First-principles data

compound & space group & case & functional & remark & E_surf [J m-2] \\
\hline
Ca2Ag & Pnma & (110) surface, 5.3 Å film & r²SCAN+SOC & doubtful: it includes the strain energy of another functional's geometry & 0.58 \\